First-principles data

compound; theory; remark; thermodynamic threshold energy at 0 K [eV]
electron ionization of gaseous SiCl3(NCO) with neutral loss of SiCl3 to leave NCO⁺ and 2 free electrons; PBE0-D3(BJ)//ωB97X-D3(BJ); not checked against measurements; 16.66